Computed values

## tetragonal magnesium selenide in P42/mnm
HSE results
remark: without LO-TO splitting
top zone-centre optical mode: 315 cm⁻¹

## rhombohedral scandium titanium phosphide ScTiP2 in R-3m, at 20 GPa
MACE-MPA-0 (machine-learned potential) results
remark: without LO-TO splitting
top zone-centre optical mode: 421 cm⁻¹

## trigonal PbGeTeO6 in P312
SevenNet-0 (machine-learned potential) results
lowest optical-branch frequency at the BZ center (negative for an imaginary mode): 68.27 cm⁻¹

## tetragonal MgY2SiN4 in I-42m
MACE-MPA-0 (machine-learned potential) results
remark: without LO-TO splitting
top zone-centre optical mode: 722 cm⁻¹